First-principles data

- Ge2 Mn1 Ni1 Sr1 (F222), atomic ordering with I$\bar{4}$m2 symmetry: PBEsol+DMFT computed energy band gap 0.0 eV
- rhombohedral S, at a pressure of 2 GPa: HSE06+D3 computed energy band gap 3.1 eV; vs experiment: S (native sulfur, Fddd) at ambient pressure: band gap = 2.6 eV (approximate)
- Hf4BP3 (Pm-3m): MS1 computed energy band gap 0.0 eV
- rutile SnO$_2$: HSE06 computed energy band gap 2.8 eV; vs experiment: band gap = 3.54 eV (rutile, 298 K, direct)